compound  space group  case  theory  median phonon mean free path for heat conduction [nm]  median speed of heat-carrying phonons [km/s]  median τ of heat-carrying phonons [ps]
SrCa2S3  Immm  at 600 K  r2SCAN meta-GGA  17  3.1  5.9
SnBSe3  P1, No. 1  calculated at 300 K  r2SCAN+rVV10  36  1.9  18
Ca2PF  Pmmn, No. 59  calculated at 300 K  r2SCAN meta-GGA  16  3.2  4.7
thulium oxysulfide  P-3m1, No. 164  calculated at 600 K  r2SCAN meta-GGA  25  2.5  10
CuBSe2  Pna2_1, No. 33  calculated at 300 K  r2SCAN meta-GGA  160  2.8  47
PtFeBiO6  P-31c, No. 163  calculated at 600 K  r2SCAN+U  26  2.7  9.2
SnV3  Pm-3n, No. 223  calculated at 600 K  r2SCAN meta-GGA  32  2.7  11
gold monosulfide  C2/m, No. 12  calculated at 600 K  r2SCAN+rVV10  22  1.7  12
MoGd2O6  I4_1/acd, No. 142  calculated at 600 K  r2SCAN meta-GGA  1.1  2.4  0.55
GdFeO3-type bismuth manganite  -  calculated at 300 K  r2SCAN+U  3.7  2.2  2.7
Li2Cu2TeO6  C2/m  at 300 K  r2SCAN meta-GGA  34  3.3  9.5
LiCaSb  Pnma  at 600 K  r2SCAN meta-GGA  15  2.4  6.0
SnBa2OF6  Cc, No. 9  calculated at 300 K  r2SCAN meta-GGA  12  2.2  4.8
AgYBaS3  Cmcm, No. 63  calculated at 600 K  r2SCAN meta-GGA  6.4  2.2  3.6
ordered In0.125Ga0.875N  Cm, No. 8  calculated at 300 K  r2SCAN meta-GGA  490  3.7  110
Ca2OTe  P4/nmm, No. 129  calculated at 600 K  r2SCAN meta-GGA  6.0  2.4  2.6
Cr4CuGeS8  F-43m, No. 216  calculated at 300 K  r2SCAN meta-GGA  52  3.0  17
cobalt sulfarsenide  Pca2_1, No. 29  calculated at 600 K  r2SCAN meta-GGA  34  3.7  9.4
RuB  P-6m2  at 300 K  r2SCAN meta-GGA  68  3.7  18
ZrCrAgS4  Imma, No. 74  calculated at 300 K  r2SCAN meta-GGA  21  2.2  11
Sr4CoTaO8  Cmmm  at 300 K  r2SCAN+U  52  3.2  16
Li8GeO6  P6_3cm, No. 185  calculated at 300 K  r2SCAN meta-GGA  36  4.4  7.9
PbCaSr  Pnma, No. 62  calculated at 300 K  r2SCAN meta-GGA  22  1.6  14
Mn2O3F  Amm2, No. 38  calculated at 300 K  r2SCAN+U  42  4.5  9.0